r²SCAN predicts that Mo2GaC (C2/m) has an elastic stiffness constant C44 of 100 GPa, an elastic stiffness constant C55 of 126 GPa, an elastic stiffness constant C66 of 61.8 GPa, an elastic stiffness constant C15 of -8.5 GPa, an elastic stiffness constant C25 of 24.5 GPa and an elastic stiffness constant C35 of 0.1 GPa.